crystal & system & theory & remark & quadrupole interaction constant C_Q of the ⁷¹Ga nucleus [MHz] \\
\hline
InGaZnO$_4$ (amorphous) & Ga atom (bonded to 5 O; 3.24 Å from the defect) at an O vacancy (charge 0; the missing O was bonded to 2 Ga and 1 Zn; nearest metals Ga at 2.3 Å, Zn at 2.7 Å, Ga at 3.1 Å, Ga at 3.2 Å and Zn at 3.5 Å) & LAK on r2SCAN geometries & such values missed their lab check; a learned potential made the glass; includes a lasting rearrangement of the glass; the sign means little, as η is near 1 & 11.0 \\